DFT results

TaS2, 2D slab, two layers, parallel, S over Ta by r2SCAN+rVV10 => work function 5.15 eV